Calculated properties

| crystal | space group | case | functional | remark | result |
|---|---|---|---|---|---|
| alpha-Ga2O3 | R-3c | Au on Ga's site, with the pure elements as reservoirs | hybrid DFT (HSE06) | not checked against measurements | midgap formation energy 7.27 eV; ground-state defect charge for E_F − E_V = E_g/2 1 e; formation energy E_f of the defect with charge +2 for a Fermi level at the top of the valence band 3.06 eV; formation energy E_f of the defect with charge +1 for a Fermi level at the top of the valence band 4.95 eV; formation energy E_f of the defect with charge 0 for a Fermi level at the top of the valence band 7.28 eV; formation energy E_f of the defect with charge -1 for a Fermi level at the top of the valence band 10.46 eV |
| zinc blende gallium(III) antimonide | - | point defect B_i, with the pure elements as reservoirs | r2SCAN+rVV10 with HSE06 band edges | an unsure finite-size correction; a lower state may be missing; the guest may have taken a host atom's site; not checked against measurements | midgap formation energy 3.71 eV; ground-state defect charge for E_F − E_V = E_g/2 1 e |
| bixbyite indium sesquioxide | - | point defect S_O, with the pure elements as reservoirs | r2SCAN with HSE06 band edges | not checked against measurements | midgap formation energy 2.94 eV; ground-state defect charge for E_F − E_V = E_g/2 2 e |
| hexagonal cadmium(II) sulfide | - | point defect Fe_i, with the pure elements as reservoirs | hybrid DFT (HSE06) | a lower state may be missing; a hybrid suits this metal reservoir poorly; not checked against measurements | midgap formation energy 0.60 eV; ground-state defect charge for E_F − E_V = E_g/2 2 e; formation energy E_f of the defect with charge +2 for a Fermi level at the top of the valence band -1.63 eV; formation energy E_f of the defect with charge +1 for a Fermi level at the top of the valence band -0.11 eV |
| zinc blende gallium(III) phosphide | F-43m | point defect Sn_P, with the pure elements as reservoirs | hybrid DFT (HSE06) | not checked against measurements | midgap formation energy 2.42 eV; ground-state defect charge for E_F − E_V = E_g/2 -1 e; formation energy E_f of the defect with charge +1 for a Fermi level at the top of the valence band 2.58 eV; formation energy E_f of the defect with charge 0 for a Fermi level at the top of the valence band 2.85 eV; formation energy E_f of the defect with charge -1 for a Fermi level at the top of the valence band 3.54 eV |
| 4H-carborundum | - | point defect Ti_i, with the pure elements as reservoirs | r2SCAN with HSE06 band edges | a lower state may be missing; not checked against measurements | midgap formation energy 5.72 eV; ground-state defect charge for E_F − E_V = E_g/2 2 e |
| GaAl7N8 | Cm | point defect B_i, an ordered alloy, with the pure elements as reservoirs | rev-vdW-DF2 with HSE06 band edges | a lower state may be missing; not checked against measurements | midgap formation energy 4.99 eV; ground-state defect charge for E_F − E_V = E_g/2 2 e |
| fluorite calcium difluoride | - | point defect Zn_Ca, with the pure elements as reservoirs | rev-vdW-DF2 with HSE06 band edges | not checked against measurements | midgap formation energy 5.68 eV; ground-state defect charge for E_F − E_V = E_g/2 0.00 e |
| hafnium zirconate (HfZrO4) | Cmmm | point defect Er_Hf, with the pure elements as reservoirs | r2SCAN with HSE06 band edges | the guest's 4f shell is frozen; not checked against measurements | midgap formation energy 0.98 eV; ground-state defect charge for E_F − E_V = E_g/2 -1 e |
| rutile TiO2 | P42/mnm | interstitial N, with the pure elements as reservoirs | rev-vdW-DF2 with HSE06 band edges | a lower state may be missing; not checked against measurements | midgap formation energy 3.58 eV; ground-state defect charge for E_F − E_V = E_g/2 3 e |
| cubic strontium titanium oxide | Pm-3m | point defect Co_Ti, with the pure elements as reservoirs | r2SCAN with HSE06 band edges | not checked against measurements | midgap formation energy 7.12 eV; ground-state defect charge for E_F − E_V = E_g/2 -1 e |
| monoclinic hafnium dioxide | - | point defect Ba_Hf, with the pure elements as reservoirs | r2SCAN with HSE06 band edges | not converged with the cell's size; not checked against measurements | midgap formation energy 6.66 eV; ground-state defect charge for E_F − E_V = E_g/2 -2 e |
| ferroelectric LN | - | point defect W_Nb, with the pure elements as reservoirs | r2SCAN with HSE06 band edges | not checked against measurements | midgap formation energy 1.10 eV; ground-state defect charge for E_F − E_V = E_g/2 1 e |
| hafnon (hafnium orthosilicate) | - | point defect Ru_i, with the pure elements as reservoirs | r2SCAN with HSE06 band edges | a lower state may be missing; not checked against measurements | midgap formation energy 5.99 eV; ground-state defect charge for E_F − E_V = E_g/2 2 e |
| zinc blende boron monophosphide | - | point defect C_i, with the pure elements as reservoirs | r2SCAN with HSE06 band edges | a lower state may be missing; not checked against measurements | midgap formation energy 5.65 eV; ground-state defect charge for E_F − E_V = E_g/2 1 e |
| zinc blende gallium(III) arsenide | F-43m | point defect Mo_Ga, with the pure elements as reservoirs | rev-vdW-DF2 with HSE06 band edges | not checked against measurements | midgap formation energy 2.88 eV; ground-state defect charge for E_F − E_V = E_g/2 1 e |